DFT results

formula  space group  functional  remark  result
tetragonal O$_{4}$Sn$_{2}$Ti  #135  r2SCAN  -  maximum phonon wavenumber 654 cm-1; average phonon frequency 306 cm-1; θ$_{D}$ (from mean phonon frequency) 587 K; maximum phonon gap 0 cm-1; zero-point energy (ZPE) 56.9 meV/atom; heat capacity per unit mass at constant volume and 298 K 0.404 J g⁻¹ K⁻¹
monoclinic Cu$_{2}$HgSSnTe$_{3}$  #8  r²SCAN+rVV10  may be too low, without LO-TO splitting  maximum phonon wavenumber 302 cm-1